Calculated properties

crystal; symmetry; case; theory; remark; surface energy per unit area [J/m2]; experimental value
hexagonal MoN2Nb; No. 194; (11-20) surface, 5.8 Å thick layer; MACE-MPA-0 (machine-learned potential); -; 1.94; -
tetragonal CuH2; No. 136; (100) surface, 6.3 Å thick layer; PET-MAD-S 1.6 (machine-learned potential); -; 0.31; -
rhombohedral AlGaO3; No. 148; (0001) surface, 13.3 Å thick layer; SevenNet-l3i5 (machine-learned potential); -; 0.88; -
hexagonal HfN (hafnium mononitride); No. 194; (10-10) surface, 5.4 Å thick layer; SevenNet-0 (machine-learned potential); -; 1.85; -
hexagonal ordered Mg1.5Zn0.5In; No. 189; (010) surface, 14.9 Å thick layer; PET-MAD-S 1.6 (machine-learned potential); -; 0.64; -
orthorhombic GeSiW; No. 42; (010) surface, 20.9 Å thick layer; LDA; doubtful: it includes the strain energy of another functional's geometry; 2.28; -
orthorhombic AsIn3P2; No. 44; (010) surface, 12.8 Å thick layer; RPBE; -; 0.50; -
trigonal Cd2S3TeZn2; No. 156; (11-20) surface, 8.1 Å thick layer; PET-OMAD-S+D3(BJ) (machine-learned potential); -; 0.43; -
Mn2SiGe; P21; (100) surface, 9.2 Å film; LDA; doubtful: it includes the strain energy of another functional's geometry; 2.18; -
Ni2Cu3; R-3m; (10-11) surface, 8.7 Å film; PBE; -; 1.88; -
Cs2GeCl6; Fm-3m; (111) surface, 5.9 Å film; PW91; doubtful: it includes the strain energy of another functional's geometry; 0.05; -
Mo2Fe; Fmmm; (001) surface, 12.9 Å film; SevenNet-0 (machine-learned potential); -; 2.71; -
theta-tantalum mononitride; No. 187; (11-20) surface, 5.9 Å thick layer; PBEsol; -; 3.38; -
tetragonal NRuV; No. 119; (100) surface, 6.1 Å thick layer; r²SCAN; doubtful: it includes the strain energy of another functional's geometry; 1.76; -
tetragonal As2BaCr2; No. 139; (101) surface, 3.9 Å thick layer; PET-OMat-S (machine-learned potential); not the ground state; 0.86; -
titania (anatase); -; (110) surface, 5.4 Å thick layer; WC; doubtful: it includes the strain energy of another functional's geometry; 1.00; TiO2 (anatase, I41/amd): mean surface energy 0.7 J/m²